First-principles data

CuKMnS2 in I-4m2 by r²SCAN → largest atomic magnetic moment 3.95 μ_B, net magnetization 0.00 T, energy of the lowest non-ferromagnetic order relative to the ferromagnetic state -163 meV per magnetic atom
kusachiite (copper bismuth oxide) by r2SCAN+U → largest atomic magnetic moment 0.65 μ_B, net magnetization 0.00 T, energy of the lowest non-ferromagnetic order relative to the ferromagnetic state -7 meV per magnetic atom; vs lab value: ordered moment = 0.63 μB (for Cu, very low temperature)
YCr2As3 in R-3c by r2SCAN+rVV10 (remark: the magnetic order is undecided) → largest atomic magnetic moment 3.12 μ_B, net magnetization 0.61 T, abs(P(EF)) 78 %, energy of the lowest non-ferromagnetic order relative to the ferromagnetic state 4 meV per magnetic atom
Cu5FO4 in P2/c by r²SCAN → largest atomic magnetic moment 0.61 μ_B, net magnetization 0.00 T, abs(P(EF)) 97 %, energy of the lowest non-ferromagnetic order relative to the ferromagnetic state -26 meV per magnetic atom
CuMnSTe in P3m1 by r²SCAN → largest atomic magnetic moment 4.09 μ_B, net magnetization 0.00 T, abs(P(EF)) 0.00 %, energy of the lowest non-ferromagnetic order relative to the ferromagnetic state -62 meV per magnetic atom
MnAlB in Cmcm by r²SCAN → largest atomic magnetic moment 2.37 μ_B, net magnetization 0.00 T, abs(P(EF)) 0.00 %, energy of the lowest non-ferromagnetic order relative to the ferromagnetic state -97 meV per magnetic atom
Co3In2RhTi2 in Pn-3m by r²SCAN → largest atomic magnetic moment 1.52 μ_B, net magnetization 0.00 T, abs(P(EF)) 0.00 %, energy of the lowest non-ferromagnetic order relative to the ferromagnetic state -71 meV per magnetic atom
CoGeMg in P4/nmm by r²SCAN (remark: the magnetic order is undecided) → largest atomic magnetic moment 0.36 μ_B, net magnetization 0.00 T, abs(P(EF)) 0.00 %, energy of the lowest non-ferromagnetic order relative to the ferromagnetic state -1 meV per magnetic atom